Calculations on a C atom (bonded to H and 2 C; one of 2 alike) of intact adsorbed CoCp(CO)2 on bare (100) face of TiN (coverage 0.86 × 10¹⁴ cm⁻²) with r2SCAN ΔSCF on r2SCAN+rVV10 geometries (remark: not checked against measurements; partly dissociated, with a bond stretched by over 18%) yield an initial-state part of the C 1s shift (relative to C bonded to H, 2 C and Co in gaseous CoCp(CO)2, after adding the adsorbate-free surface's work function) of -1.63 eV.

With r2SCAN ΔSCF on r2SCAN+rVV10 geometries, we obtain for a C atom (bonded to H and 2 C; one of 5 alike) of intact adsorbed aniline on buckled-dimer Si0.5Ge0.5(100)p(2×2) surface without adsorbates (coverage 0.82 × 10¹⁴ cm⁻²) (remark: not checked against measurements; one random arrangement of the alloy) an initial-state part of the C 1s shift (relative to C bonded to H and 2 C in gaseous aniline, a mean over 5 such atoms) of 1.67 eV.

With r2SCAN ΔSCF on r2SCAN+rVV10 geometries, we obtain for a C atom (in a molecule with no bond to the surface; bonded to 3 H and Si; one of 3 alike) of intact adsorbed trimethyl(pyrrolidino)silane on H_fcc/Ru(0001) at θ_H = 1 (coverage 0.99 × 10¹⁴ cm⁻²) (remark: not checked against measurements) an initial-state part of the C 1s shift (relative to C bonded to 3 H and Si in gaseous SiMe3(NC4H8), after adding the adsorbate-free surface's work function) of 0.55 eV.